| Compound | Space group | System | Theory | Remark | Result |
|---|---|---|---|---|---|
| Al | Fm-3m | neutral C interstitial, 27-atom cell | r2SCAN | - | density of states within about 0.4 eV of the Fermi level 0.371 states/eV per atom |
| TaSnS2 | P63/mmc, no. 194 | neutral tantalum vacancy (V(Ta)), 32-atom cell | PBEsol | - | density of states within about 0.4 eV of the Fermi level 0.354 states/eV per atom |
| δ-molybdenum mononitride | P63mc, no. 186 | neutral molybdenum vacancy (V(Mo)) (site 1 of 2), 32-atom cell | PBEsol | - | density of states within about 0.4 eV of the Fermi level 0.435 states/eV per atom |
| Rb2KVF6 | Fm-3m | - | PW91 | doubtful | density of states within about 0.4 eV of the Fermi level 0.384 states/eV per atom; spin polarisation near the Fermi level 100 % |
| HfTiN2 | P-6m2, no. 187 | - | PBEsol | - | density of states within about 0.4 eV of the Fermi level 0.273 states/eV per atom |
| FeIrAl2 | Fm-3m, no. 225 | zinc on the aluminum site (Zn(Al)), 25% Zn | PBE | - | density of states within about 0.4 eV of the Fermi level 0.791 states/eV per atom; spin polarisation near the Fermi level -67.20 %; net spin moment of the cell 1.953 μB; largest spin moment on one atom 0.990 μB |
| Ti2TaNbSi8 | Cm, no. 8 | neutral silicon vacancy (V(Si)) (site 2 of 6), 24-atom cell | LDA | - | density of states within about 0.4 eV of the Fermi level 0.306 states/eV per atom |
| La5Sb3 | P63/mcm, no. 193 | - | PBEsol | doubtful | density of states within about 0.4 eV of the Fermi level 0.990 states/eV per atom |
| Co2Al | P-3m1 | - | LDA | - | density of states within about 0.4 eV of the Fermi level 1.105 states/eV per atom; spin polarisation near the Fermi level -50.67 %; largest spin moment on one atom 1.492 μB |
| MoTe2 | P21/m | - | LDA | - | density of states within about 0.4 eV of the Fermi level 0.380 states/eV per atom |
| GdCo3B2 | P6/mmm, no. 191 | carbon on the boron site (C(B)), 8.33% C | LDA | - | density of states within about 0.4 eV of the Fermi level 0.521 states/eV per atom; spin polarisation near the Fermi level 3.69 %; net spin moment of the cell 41.65 μB; largest spin moment on one atom 6.875 μB |
| CdB4Sn | Pmmm, no. 47 | neutral nitrogen in an interstitial position (N(i)), 24-atom cell | PBEsol | - | density of states within about 0.4 eV of the Fermi level 0.217 states/eV per atom |
| HfTiTe2Se2 | - | sheet | r2SCAN | - | density of states within about 0.4 eV of the Fermi level 0.256 states/eV per atom |
| Pt2STe2Se | P3m1 | - | r²SCAN+rVV10 | - | density of states within about 0.4 eV of the Fermi level 0.262 states/eV per atom |
| Hf5ZrN6 | P-3m1, no. 164 | - | PBE | - | density of states within about 0.4 eV of the Fermi level 0.309 states/eV per atom |
| W2NiCuAl4 | P4/mmm, no. 123 | - | PBE | - | density of states within about 0.4 eV of the Fermi level 0.761 states/eV per atom |
| fcc elemental silver | - | gold on a lattice site (Au(Ag)), 1 in 27 | r2SCAN | doubtful: the k-mesh, or the interpolation on it, may be too coarse | density of states within about 0.4 eV of the Fermi level 0.292 states/eV per atom |
| Nb4P4SeS3 | C2, no. 5 | - | PBEsol | doubtful: the average over energy may be far from the value at the Fermi level itself, and can even change the other way | density of states within about 0.4 eV of the Fermi level 0.514 states/eV per atom |
| LaPt5 | P6/mmm, no. 191 | - | PBE | - | density of states within about 0.4 eV of the Fermi level 0.652 states/eV per atom |
| Pt10AuAlP2 | Pmmm, no. 47 | neutral platinum vacancy (V(Pt)) (12-fold site), 28-atom cell | PW91 | doubtful | density of states within about 0.4 eV of the Fermi level 0.449 states/eV per atom |
| ZrNi4Zn | F-43m, no. 216 | - | r2SCAN | - | density of states within about 0.4 eV of the Fermi level 0.640 states/eV per atom |
| VMn | Pm-3m, no. 221 | neutral vanadium on the manganese site, 32-atom cell | PBEsol | doubtful: the average over energy may be far from the value at the Fermi level itself, and can even change the other way | density of states within about 0.4 eV of the Fermi level 0.545 states/eV per atom |
| NiAsSe | P213 | P substituting for Se, 1 in 8 | PBE | - | density of states within about 0.4 eV of the Fermi level 0.487 states/eV per atom |
| hexagonal niobium diboride | - | neutral niobium vacancy (V(Nb)), 24-atom cell | PBE | - | density of states within about 0.4 eV of the Fermi level 0.242 states/eV per atom |